DFT results

When V(Se)⁰ (site 1 of 2) in tetragonal Zn4SSe3 [I-42m] (32-atom cell, from the pure elements) is calculated with r2SCAN, the formation energy is 3.87 eV.
When V(Nb)⁰ (site 1 of 3) in tetragonal W2Nb5 [I4/mmm] (35-atom cell, W-rich) is calculated with r2SCAN+SOC (remark: doubtful: it includes the strain energy of another functional's geometry), the formation energy is 2.99 eV.
We ran r2SCAN on a neutral Mg interstitial in MgCu6Si2 [P4/mmm] (36-atom cell, from the pure elements) and found that its formation energy is 0.49 eV.
When Co(Fe)⁰ (site 5 of 5) in orthorhombic CoFe7B4 [Amm2] (36-atom cell, from the pure elements) is calculated with r2SCAN+rVV10, the formation energy is 0.17 eV.